Calculated properties

LaCmPo6 in Amm2, #38
functional: r2SCAN+rVV10
electric field gradient Vzz at La: 0.32 ×10²¹ V/m²
asymmetry parameter of the electric field gradient at La: 0.29
La quadrupolar coupling constant CQ (absolute value): 1.58 MHz
highest zero-field quadrupole resonance frequency of the La nuclei: 0.337 MHz

ZnZrF6 in Fm-3m
functional: r2SCAN meta-GGA
electric field gradient Vzz at Zn: 0.00 ×10²¹ V/m²
electric field gradient Vzz at Zr: 0.00 ×10²¹ V/m²
electric field gradient Vzz at F: 7.62 ×10²¹ V/m²
asymmetry parameter of the electric field gradient at F: 0.00

Se2Br2 in Aea2
functional: r2SCAN+rVV10
electric field gradient Vzz at Se: -61.1 ×10²¹ V/m²
asymmetry parameter of the electric field gradient at Se: 0.54
electric field gradient Vzz at Br: 68.6 ×10²¹ V/m²
asymmetry parameter of the electric field gradient at Br: 0.14
Br quadrupolar coupling constant CQ (absolute value): 512 MHz
highest zero-field quadrupole resonance frequency of the Br nuclei: 257 MHz

Ge2NaO6Y in C2/c, #15
functional: r2SCAN meta-GGA
electric field gradient Vzz at Na: 1.38 ×10²¹ V/m²
asymmetry parameter of the electric field gradient at Na: 0.85
Na quadrupolar coupling constant CQ (absolute value): 3.46 MHz
highest zero-field quadrupole resonance frequency of the Na nuclei: 1.93 MHz
electric field gradient Vzz at Y: 1.28 ×10²¹ V/m²
asymmetry parameter of the electric field gradient at Y: 0.43